Task: estimate the r2SCAN+rVV10 result for the reaction Ru(acac)3 → C15H20O6Ru* + H* (by C-H scission; Ru(acac)3 = tris(acetylacetonato)ruthenium) at a full inhibitor layer of butanethiol (bound by BuSH → C4H9S* + ½ H2; 5.7 per nm²), less one molecule per cell, on bare Ru(0001) surface (1.57 nm² supercell).
Answer: atoms-in-molecules (AIM) charge of the reacting Ru atom at the transition state 0.00 e, atoms-in-molecules (AIM) charge of the reacting C atom at the transition state -0.11 e and atoms-in-molecules (AIM) charge of the reacting H atom at the transition state -0.07 e